compound & symmetry & functional & remark & result \\
\hline
TiSb$_2$ & #140 & DFT-r2SCAN & - & small-sphere absorption in water over the 400–700 nm range 7.7 μm²/μm³; small-sphere absorption in water over the 700–1350 nm range 2.7 μm²/μm³ \\
Ca2CuGe3 & P6/mmm & DFT-r2SCAN & metallic, and in good metals electrons carry most of the heat & Pugh ratio (K/G) 1.40; longitudinal speed of sound 5.14 km/s; sound velocity v$_T$ (shear mode) 3.11 km/s; average sound velocity 3.44 km/s; Debye temperature 368 K; amorphous limit of the lattice thermal conductivity 0.82 W/m·K \\
Zn$_4$PdTi$_5$ & #47 & DFT-r2SCAN & - & formation energy per atom -0.3 eV per atom \\
Ti$_4$FeSr$_5$O$_{15}$ & #12 & DFT-HSE06 & - & largest sphere-integrated Fe moment magnitude 3.30 Bohr magnetons \\
C$_{17}$H$_{13}$AgClN$_3$O$_4$S & #2 & r2SCAN+rVV10 & - & slope of E$_g$ versus pressure -66.1 meV/GPa; theoretical band gap volume deformation potential 1.17 eV; theoretical volume deformation potential of the minimum direct band gap 1.08 eV; bulk modulus 17.6 GPa \\
Sr3Bi9Ta7SiO36 & P1 & DFT-r2SCAN & - & theoretical band gap including spin-orbit coupling 2.75 eV \\
Fe$_2$ZrSc & #225 & DFT-r2SCAN & With all its spins parallel, the crystal lies 5.4 meV per spin above this order in r2SCAN, which is far more than in the model. So its spins don't follow the model, and none of these values can be relied on & paramagnetic Curie temperature θ$_p$ 1260 K \\
C$_8$H$_{10}$ClN$_3$O & #2 & r2SCAN+rVV10 & - & slope of E$_g$ versus pressure -63.3 meV/GPa; theoretical band gap volume deformation potential 0.85 eV; theoretical volume deformation potential of the minimum direct band gap 0.97 eV; bulk modulus 13.4 GPa \\
Pt$_4$Y$_3$Ge$_6$ & #11 & DFT-r2SCAN & - & stiffness matrix element C$_{11}$ 218 GPa; stiffness matrix element C$_{12}$ 82.1 GPa; stiffness matrix element C$_{13}$ 107 GPa; stiffness matrix element C$_{22}$ 188 GPa; stiffness matrix element C$_{23}$ 115 GPa; stiffness matrix element C$_{33}$ 159 GPa \\
ScHf2Fe4Si4 & C2/m & DFT-r2SCAN & - & mean Bader charge on scandium atoms 1.60 e; mean Bader charge on hafnium atoms 1.56 e; mean Bader charge on iron atoms -0.29 e; mean Bader charge on silicon atoms -0.90 e \\
BiBa$_2$Te$_4$ & #12 & r2SCAN+rVV10 & - & average imaginary part of the interband relative permittivity (800–2500 nm) 11 \\
Ba$_2$Ge$_5$N$_8$ & #31 & r2SCAN with spin–orbit coupling & - & hole-band spin splitting 0.00 meV; conduction-band spin splitting 0.00 meV \\
CaTlRbI$_4$ & #107 & r2SCAN+rVV10 & - & Rb 4p electron count per atom (filled states) 6.0; DOS-weighted average of E − E$_{VBM}$ over occupied Rb 4p states -10.11 eV; Tl 6s electron count per atom (filled states) 2.0; DOS-weighted average of E − E$_{VBM}$ over occupied Tl 6s states -4.23 eV; Tl 6p electron count per atom (filled states) 0.8; I 5p electron count per atom (filled states) 5.6 \\
Y$_6$Sb$_3$TeSe$_2$ & #12 & r2SCAN+rVV10 & - & interband contribution to ε$_2$ at 0.5 eV 14; interband contribution to ε$_2$ at 0.75 eV 4.0; interband contribution to ε$_2$ at 1 eV 1.9; interband contribution to ε$_2$ at 1.25 eV 1.3; interband contribution to ε$_2$ at 1.5 eV 2.7; interband contribution to ε$_2$ at 2 eV 4.4 \\
ScLi$_4$F$_7$ & #216 & DFT-r2SCAN & - & Sc 3d electron count per atom (filled states) 1.0; DOS-weighted average of E − E$_{VBM}$ over occupied Sc 3d states -1.76 eV; F 2p electron count per atom (filled states) 5.7; DOS-weighted average of E − E$_{VBM}$ over occupied F 2p states -1.03 eV \\
In$_5$ScLa$_6$ & #10 & DFT-r2SCAN & - & stiffness matrix element C$_{44}$ 29.1 GPa; stiffness matrix element C$_{55}$ 12.9 GPa; stiffness matrix element C$_{66}$ 29.0 GPa; stiffness matrix element C$_{15}$ -1.9 GPa; stiffness matrix element C$_{25}$ 6.2 GPa; stiffness matrix element C$_{35}$ 7.8 GPa \\
Cd$_2$Sr & #74 & DFT-r2SCAN & metallic, and in good metals electrons carry most of the heat & Pugh ratio (K/G) 2.34; longitudinal speed of sound 3.07 km/s; sound velocity v$_T$ (shear mode) 1.60 km/s; average sound velocity 1.79 km/s; Debye temperature 174 K; amorphous limit of the lattice thermal conductivity 0.37 W/m·K \\
RhRu$_2$V & #123 & DFT-HSE06 & - & theoretical energy band gap 0.0 eV \\
MnTeO4 & P21/c & DFT-HSE06 & - & largest sphere-integrated Mn moment magnitude 4.23 Bohr magnetons \\
Ag$_3$SrGe & #107 & DFT-r2SCAN & - & average Bader volume of Sr 20.1 Å^3; average Bader volume of Ag 23.6 Å^3; average Bader volume of Ge 22.2 Å^3 \\
PtMgO$_3$ & #161 & DFT-r2SCAN & - & energy above the hull (EAH) 21 meV per atom; E$_{coh}$ 4.76 eV per atom; mass per unit volume 8.46 g cm⁻³; energy of formation including the spin-orbit interaction -1.589 eV per atom \\
BiGdO$_4$ & #14 & DFT-r2SCAN & - & paramagnetic Curie temperature θ$_p$ -4.6 K \\
Rb$_2$CsHTe & #123 & r2SCAN+rVV10 & - & energy above the hull (EAH) 17 meV per atom; E$_{coh}$ 2.32 eV per atom; mass per unit volume 3.97 g cm⁻³; energy of formation including the spin-orbit interaction -0.857 eV per atom \\
Ga$_2$Pt$_2$YBa & #164 & DFT-r2SCAN & - & real part of the dielectric constant at a wavelength of 633 nm -6.7; optical dielectric constant (imaginary part, 633 nm) 12 \\
Zr$_3$ScO & #221 & DFT-r2SCAN & - & unscreened Drude plasma energy 4.16 eV; lowest plasmon frequency 8.77 eV; absorptance averaged over the solar spectrum in the opaque limit 41 %; visible light transmission (VLT) through a 10 nm film 16 %; average imaginary part of the interband relative permittivity (800–2500 nm) 31 \\
MoLaN$_3$ & #40 & DFT-r2SCAN & - & mean Bader charge on lanthanum atoms 2.05 e; mean Bader charge on molybdenum atoms 2.27 e; mean Bader charge on nitrogen atoms -1.44 e \\
Ru$_3$Y$_2$Ge$_5$ & #72 & DFT-r2SCAN & - & L* value 73; a* (CIELAB colour) -2; b* 1; CIELAB chroma 2 \\
SrIrGa & C2/m & DFT-r2SCAN & - & interband contribution to ε$_2$ at 0.5 eV 42; interband contribution to ε$_2$ at 0.75 eV 27; interband contribution to ε$_2$ at 1 eV 16; interband contribution to ε$_2$ at 1.25 eV 15; interband contribution to ε$_2$ at 1.5 eV 14; interband contribution to ε$_2$ at 2 eV 14 \\
Na4DySc3Te8 & R-3m & r2SCAN+rVV10 shifted to the HSE06 gap & - & refractive index in the long-wavelength limit 2.76; ε$_∞$ 7.60; refractive index at 589 nm 3.49; long-wavelength Δn 0.262; birefringence at 589 nm 0.850; direct absorption edge (α = 1 μm⁻¹) 2.11 eV \\
Pd$_{12}$YB$_4$ & #204 & DFT-r2SCAN & - & interband contribution to ε$_2$ at 0.5 eV 84; interband contribution to ε$_2$ at 0.75 eV 38; interband contribution to ε$_2$ at 1 eV 27; interband contribution to ε$_2$ at 1.25 eV 28; interband contribution to ε$_2$ at 1.5 eV 26; interband contribution to ε$_2$ at 2 eV 20 \\
PbS2 & I4/mcm & DFT-r2SCAN & - & valence-band hole effective mass within the ab plane 0.25 mₑ; hole effective mass along c 0.16 mₑ \\
Nb$_3$SbP$_6$O$_{24}$ & #146 & DFT-r2SCAN & - & m$_e$* in the ab plane 6.2 mₑ; electron effective mass along c 12 mₑ \\